Calculated properties

Q: What does PET-MAD-S 1.6+D3(BJ) (machine-learned potential) give for Mg6Zn3HgS2Te8 (Cm)?
A: The bulk modulus is 42 GPa.